{"formula": "Au adsorbed on free-standing single-layer 2H-WSe2", "xc": "rev-vdW-DF2", "remark": "its spin or shape changed in this method; such values missed their lab check", "(+1/0) level relative to the valence band maximum [eV]": -0.10, "(+1/0) level's depth below the conduction band minimum [eV]": 1.70, "Fermi-level position of the +1/0 charge-state transition, with the vacuum level as zero [eV]": -5.41, "(0/−1) level relative to the valence band maximum [eV]": 1.13, "(0/−1) level's depth below the conduction band minimum [eV]": 0.47, "Fermi-level position of the 0/-1 charge-state transition, with the vacuum level as zero [eV]": -4.19}
{"formula": "4H-SiC", "sg": "P63mc", "case": "Ag on C's site, on the 2b site with 4 Si neighbours at a mean 1.88 Å", "xc": "r2SCAN with HSE06 band edges", "remark": "less sure for a partly filled d or f shell; an unsure finite-size correction; the host's gap may be too narrow", "(+3/+2) level relative to the valence band maximum [eV]": 1.18, "(+3/+2) level's depth below the conduction band minimum [eV]": 1.96}